DFT results

Mo2CCl2 [R-3m]
functional: optB86b-vdW
mass density: 5.58 g/cm³
DOS at EF: 0.277 per eV per atom

YSBr [Pmmn]
functional: rev-vdW-DF2
mass density: 3.80 g/cm³
measured: density 3.79 g/cm³ (FeOCl type, X-ray density)